Task: estimate the RPBE result for Cu-for-Al substitution at the Σ5 (210)[001] symmetric tilt grain boundary in NiAl of CsCl type (0.73 nm² per solute atom) (remark: not checked against measurements).
Answer: lowest segregation energy, referenced to a substitutional site in bulk NiAl (negative values favour segregation) -0.13 eV